Calculated properties

Ca2ScAgS4 (P2/m) by DFT (PBEsol) → mean distance between the scandium site and the 6 closest atoms 2.618 angstrom
scandium tantalum niobium oxide Sc2TaNbO8 (P2, no. 3) by DFT (r2SCAN) → mean distance between the scandium site and the 6 closest atoms 2.124 angstrom
zinc scandium aluminum oxide Zn2ScAl3O8 (Cm, no. 8) by DFT (r2SCAN) → mean distance between the scandium site and the 6 closest atoms 2.136 angstrom
indium scandium chloride InScCl6 (C2, no. 5) by HSE06+D3 → mean distance between the scandium site and the 6 closest atoms 2.497 angstrom